compound & symmetry & case & method & remark & result \\
\hline
indium monophosphide & - & interstitial H complexed with an O dopant on a P site, charge state +1, total spin 1/2, approximate point group C3v & DD-PBE0 on HSE06 geometries & this charge is never the stable one & spin population summed over all H atoms 0.24 electrons; spin population summed over all In atoms 0.37 electrons; spin population summed over all O atoms 0.06 electrons; spin population summed over all P atoms 0.33 electrons \\
rutile tin(IV) oxide & P4₂/mnm & interstitial H complexed with an In dopant on a Sn site, q = +1, S = 1/2, approximately C1 symmetry & DD-PBE0 on HSE06 geometries & - & spin population summed over all H atoms 0.00 electrons; spin population summed over all In atoms 0.00 electrons; spin population summed over all O atoms 1.02 electrons; spin population summed over all Sn atoms -0.01 electrons \\
zircon-type ZrSiO₄ & - & interstitial H complexed with a P dopant on a Si site, q = -1, S = 1/2, approximately C1 symmetry & PBEsol on HSE06 geometries & this charge is never the stable one & spin population summed over all H atoms 0.00 electrons; spin population summed over all O atoms 0.20 electrons; spin population summed over all P atoms 0.01 electrons; spin population summed over all Si atoms 0.02 electrons; spin population summed over all Zr atoms 0.76 electrons \\